Simulation summary

Formula & Case & Method & Remark & Result \\
\hline
substitutional chlorine impurity (Cl_O) in amorphous InGaZnO4 & original O coordination: 1 Zn at 1.97 Å, 1 Ga at 2.01 Å, 2 In at 2.11 and 2.54 Å, electron chemical potential at the CBM, referred to half a molecule each of Cl2 and O2 & HISS & a learned potential made the glass; not checked against measurements; one site in one model; includes a lasting rearrangement of the glass & E^f (q = -1) 3.00 eV \\
bare amorphous Al2O3 & aniline adsorbed, 1.11 nm² cell & transition-state theory on r2SCAN+rVV10 & one patch of a glass that a learned potential made & activation energy for molecular desorption from the Arrhenius equation at 250 °C 1.66 eV; log10 A (s⁻¹), molecular desorption, 250 °C 18.0; log10[k_des,mol (s⁻¹)] at 150 °C -1.8; log10[k_des,mol (s⁻¹)] at 250 °C 2.0; log10[k_des,mol (s⁻¹)] at 350 °C 4.6; log10[k_des,mol (s⁻¹)] at 450 °C 6.4 \\
otherwise H-covered silicon(001)-2×1, strained by +3.0% in-plane & reaction Cl* + H* → HCl(g) (recombinative desorption) at neighbouring atoms of two dimers in one row (Si-Cl and Si-H), in-plane supercell area 2.51 nm² & rev-vdW-DF2//r2SCAN+rVV10 & not checked against measurements & reaction energy ΔEr to the isolated products 3.05 eV; energy of reaction to the adsorbed products (desorption not included) 2.84 eV; product desorption energy 0.21 eV \\
β-Si3N4 & substitutional O impurity at the N site, N site with Si coordination number 3 and average bond distance 1.74 Å, supercell moment 1 μB for charge -2, 0 μB for charge -3, metastable atomic arrangement for charge -3 & r²SCAN & it has rearranged away from the named sites; one charge is never the lowest (negative U); such values missed their lab check & lattice relaxation energy in charge state -2, starting from the relaxed structure of charge state -3 1.09 eV; Huang–Rhys factor in charge state -2, starting from the geometry of charge state -3 21; effective vibrational energy ħΩ of the charge -2 state along the -2/-3 configuration coordinate 45 meV; lattice relaxation energy in charge state -3, starting from the relaxed structure of charge state -2 1.10 eV; Huang–Rhys factor in charge state -3, starting from the geometry of charge state -2 18; effective vibrational energy ħΩ of the charge -3 state along the -2/-3 configuration coordinate 53 meV \\
SiO2 & O recoil, alpha-quartz phase, 2 bonds to Si, simulation cell of 180 atoms at 0 K, initial velocity roughly 3° from [0001] and 68° from head-on to a bonded neighbour, O atom 3.0 Å forward along that line and 1.2 Å off it, one run with recoil energy 14.3 eV & r²SCAN & not checked against measurements & stored energy of the relaxed damage 7.82 eV \\
Cu2O(100) with 5.6 bridging OH per 100 Å² (model for the native oxide on copper) & reaction Hf(NO3)4 → Hf(NO3)3* + NO3*, in-plane cell area 1.43 nm² & r2SCAN+rVV10 & - & dTS(Hf–O) of the bond formed in the reaction 1.99 Å; dTS(O–Cu) of the bond formed in the reaction 2.04 Å; Hf-O interatomic distance at the TS geometry (shorter of two bonds broken in the reaction) 3.14 Å; hafnium–oxygen distance in the transition state for the longer of the two such bonds broken in the reaction 3.34 Å; TS imaginary frequency (lower bound) 58 cm^-1 \\
non-crystalline Ti54Si36N10 & generated by the melt-quench method, ionic motion neglected & LDA + Kubo-Greenwood on PBEsol geometries & the same calculation in r2SCAN missed its lab check on glasses; a learned potential made the glass & zero-temperature resistivity 206 micro-ohm cm \\
gaseous FeCl2(CO)4⁻ & doublet, anion of: tetracarbonyldichloroiron & ωB97X-D3(BJ) & - & Hirshfeld atomic charge of Fe -0.08 e; Hirshfeld charge per Cl atom -0.51 e; net Hirshfeld charge of each carbonyl (CO) ligand 0.02 e; integrated spin density on the Fe atom (Hirshfeld partitioning) 0.99; per-atom Cl Hirshfeld spin population 0.08; Hirshfeld spin population on each CO ligand -0.03 \\
near-interface H interstitial in Si3N4/Si(001) & 4.3 Å inside a-Si3N4 from interface 2, coordinated by 1 N (q = +1) or 1 Si (q = -1) & HSE & one site in one model; this method missed its lab check & U_eff (q = 0) -3.46 eV \\
formation of TiCpCl2* + AlH(CH3)2Cl* from TiCpCl3* + AlH(CH3)2* on the Al-terminated Al3Ti(110) slab & - & RPBE//rev-vdW-DF2 & this method puts whole depositions too far uphill & ΔrE for separately adsorbed species -0.37 eV \\
bare monoclinic ZrO2(-111) & ordered monolayer of the thiol C18H38S (R-SH → RS* + H*, R = octadecyl, H* on a surface anion), 4.51 molecules per nm², 2 per cell & BEEF-vdW on rev-vdW-DF2 geometries & not checked against measurements; protons moved, so the layer isn't quite the equation's product & energy of reaction per attached molecule starting from the unfunctionalised substrate and the gas (negative if downhill) -1.59 eV \\
bare W(110) & reaction MoOCl4 → MoOCl3* + Cl* at a full inhibitor layer of trimethoxy(propyl)silane (bound by Si(nPr)(OMe)3 → SiC5H13O2* + CH2O* + ½ H2; 2.0 per nm²), less one molecule per cell,, 1.48 nm² cell & optB88-vdW//r2SCAN+rVV10 & not checked against measurements; an unconfirmed saddle; other bonds change too; the reference layer relaxed to a lower form & ETS relative to the separated reactants -5.76 eV; energy barrier with respect to the adsorbed state 0.13 eV \\
the gas-phase reaction [AlH2(NEtMe)]2 → 2 AlH2(NEtMe) & - & r2SCAN-D4//PBE0-D3(BJ) & not checked against measurements & dissociation enthalpy (T = 298 K) 231.5 kJ/mol \\
CCHCH2O on the (111) surface of platinum & - & rev-vdW-DF2 & - & q_ads (Bader) -0.46 e; adsorption-induced work function shift Δφ for a surface area of 1.29 nm² per adsorbate -0.46 eV; highest harmonic vibrational frequency of the adsorbate 3018 cm^-1 \\
gas-phase dissociative attachment (e + Sn(OH) → OH + Sn⁻) & - & PBE0-D3(BJ)//ωB97X-D3(BJ) & not checked against measurements & thermodynamic energy threshold E_thr at 0 K 2.38 eV \\
the reaction TiBr4* + SiCl3* → TiBr3* + SiBrCl3* on Si/Ti-terminated C54-TiSi2(131) (axes a < b < c) & - & optB88-vdW//rev-vdW-DF2 & this method puts whole depositions too far uphill & ΔrE for separately adsorbed species 1.53 eV \\
monoclinic MoO2 & - & rev-vdW-DF2 & not checked against measurements & formation free energy at 200 °C including harmonic vibrational contributions, with solid Mo and O2 gas at 1 bar as reference states -1.773 eV/atom; formation free energy at 300 °C including harmonic vibrational contributions, with solid Mo and O2 gas at 1 bar as reference states -1.710 eV/atom; formation free energy at 400 °C including harmonic vibrational contributions, with solid Mo and O2 gas at 1 bar as reference states -1.648 eV/atom \\
epitaxial Al film lattice-matched in plane to the bare TiN(100) substrate & 3-ML overlayer & r2SCAN+rVV10 & - & work function Φ 4.19 eV; nearest-neighbour distance between first-layer atoms and substrate N atoms 1.95 Å; QTAIM (Bader) charge per atom of the first layer 0.32 e; surface-layer spin moment per atom, magnitude, from Hirshfeld analysis 0.00 μ_B \\
Mo–ligand bond cleavage in Mo(CH3C(CH2)(CH3)N)((CH3)3CN)* yielding Mo((CH3)3CN)* + CH3C(CH2)(CH3)N* on Mo(111) & - & r2SCAN+rVV10//rev-vdW-DF2 & this method puts whole depositions too far uphill & ΔrE for separately adsorbed species 0.59 eV \\
amorphous oxide with a metal composition of In:Ga:Zn = 2:2:1 & O atom (bonded to 1 In and 2 Ga; 2.60 Å from the defect) at interstitial H (charge -1; as H on metal; nearest metals Ga at 1.5 Å, Ga at 2.5 Å, In at 2.6 Å, In at 3.0 Å and In at 3.1 Å) & LAK on r2SCAN geometries & such values missed their lab check; a learned potential made the glass; usually not the lowest form at this charge; includes a lasting rearrangement of the glass & ¹⁷O NMR quadrupolar coupling parameter C_Q 4.24 MHz \\
protonolysis reaction Zn(C2H5)2 + HN(CH3)2 → Zn(N(CH3)2)(C2H5) + C2H6 in the gas phase & - & ωB97X-D3(BJ) & - & length of the first reactant's zinc–carbon bond undergoing reaction 1.96 Å; Zn–C Mayer bond order in the first reactant (reacting bond) 0.97; net charge on the Zn atom in reactant 1 by Hirshfeld partitioning 0.48 e; R_H–N (reacting bond in reactant 2) 1.01 Å; Mayer bond order of the second reactant's reacting hydrogen–nitrogen bond 0.98 \\
vapor-phase conversion of HfI4 and SiH3 into HfI3 and SiH3I by an abstraction mechanism & - & transition-state theory with Eckart tunneling on r2SCAN-D4//ωB97X-D3(BJ) & not checked against measurements; a lower saddle may exist; strong spin-orbit coupling is left out & log10(k∞/cm³ molecule⁻¹ s⁻¹) at 100 °C -21.3; log10(k∞/cm³ molecule⁻¹ s⁻¹) at 200 °C -19.7; log10(k∞/cm³ molecule⁻¹ s⁻¹) at 300 °C -18.7; log10(k∞/cm³ molecule⁻¹ s⁻¹) at 400 °C -17.9 \\
N3≡Ga• dangling bond near the Si3N4/Al0.25Ga0.75N polar-face interfaces & 0.6 Å into the Al0.25Ga0.75N from interface 1, the metal face, (0001), of Al0.25Ga0.75N against Si3N4, total charge 0, reaction: Ga• + H2 → Ga-H + H & r2SCAN+rVV10 & one path at one site in one model; the released atom ends up bonded, not free; an end point may not be fully relaxed; more than one step, with one saddle converged; the path dips below its start; not checked against measurements & forward activation energy 0.29 eV \\
the reaction TiI4* + Si* → TiI3* + SiI* on TiSi(210) & - & non-spin-polarized r2SCAN+rVV10//rev-vdW-DF2 & the same calculation in rev-vdW-DF2 missed its lab check; these minima needn't be the lowest & activation barrier of the forward step, referenced to the local minimum just before the saddle point 0.124 eV; activation energy for the back reaction from the local minimum just after the saddle point 0.491 eV \\